Simulation summary

The band of the As-H stretch of AsH2 bonded to Si (one mode per cell) at the reacting site after the step AsH3(g) → AsH2* + H* (at two bonded surface atoms (bare Si and bare Si)) on otherwise H-covered Si(110) (1.3 nm² cell) was studied in DFT-PBEsol (remark: not checked against measurements; the product may have lower forms; rough, from few k-points), where its infrared intensity (per cell, summed over both in-plane directions) equals 20 km/mol. The band of the antisymmetric Mo-Cl stretch of Cl bonded to Mo (the higher in wavenumber of 2 such; one mode per cell) at the reacting site before the step O-MoCl4* + H2O + H2O → O-MoCl3(OH)* + HCl + H2O (earlier: MoCl5 binds at O-H and loses Cl as HCl) on α-cristobalite SiO$_2$(101) slab bearing 4.9 single silanols (≡Si-OH) per square nanometer of surface (cell area 1.6 nm²) was studied in DFT-PBEsol (remark: not checked against measurements), where its infrared intensity (per cell, field normal to the surface) equals 0.2 km/mol. The band of the antisymmetric N-H stretch of weakly hydrogen-bonded NH2 bonded to Si (one mode per cell) at the reacting site after the step N-H* + SiMe2(NMe2)2 → N-SiMe2(NMe2)* + HNMe2 on β-Si$_3$N$_4$(0001) surface terminated with 6.0 NH$_2$ and 6.0 NH per nm² (cell area 1.5 nm²) was studied in r²SCAN+rVV10 (remark: not checked against measurements; the product may have lower forms), where its infrared intensity (per cell, field normal to the surface) equals 9.9 km/mol. The band of the antisymmetric N-H stretch of weakly hydrogen-bonded NH2 bonded to Al and Hf (one mode per cell) at the reacting site after the step N-H* + Hf(NEtMe)4 → N-Hf(NEtMe)3* + HNEtMe on AlN(10-10), with one NH2 on each top Al and one H on each top N (0.9 nm² cell) was studied in DFT-PBEsol (remark: not checked against measurements; the product may have lower forms; rough, from few k-points), where its infrared intensity (per cell, summed over both in-plane directions) equals 110 km/mol. The band of the bend of H bonded to two Si (mixed with the bend of SiH bonded to two Ge; the higher in wavenumber of 2 such; one mode per cell) at the reacting site after the step Cl* + H* → HCl(g) (with both atoms from the first of two neighbouring top atoms that aren't dimerised (SiH-Cl and SiH-H); each site atom also has an outer H) on otherwise H-covered Ge(001)-2×1, with its top layer of Si (cell area 2.6 nm²) was studied in rev-vdW-DF2 (remark: not checked against measurements; the product may have lower forms), where its infrared intensity (per cell, field normal to the surface) equals 1.9 km/mol. The band of the antisymmetric deformation of CH3 bonded to O (6 modes per cell) at the reacting site after the step O-H* + Hf(OMe)4 → O-Hf(OMe)3* + MeOH on hydroxylated α-Al$_2$O$_3$(0001) surface with 15.3 bridging OH groups per nm² (cell area 1.4 nm²) was studied in DFT-PBEsol (remark: not checked against measurements; the product may have lower forms; rough, from few k-points), where its infrared intensity (per cell, summed over both in-plane directions) equals 13 km/mol. Within DFT-PBEsol, the band of the bend of OH bonded to two Hf (mixed with the wag of OH2 bonded to Hf; bend of OH bonded to Hf; the lower in wavenumber of 2 such; 5 modes per cell) on OH-covered monoclinic HfO$_2$($\bar{1}$11) (2.3 terminal OH nm⁻², 2.3 bridging OH nm⁻², 2.3 H$_2$O nm⁻²) (cell area 1.3 nm²) (remark: not checked against measurements) is found to have an infrared intensity (per cell, field normal to the surface) of 170 km/mol.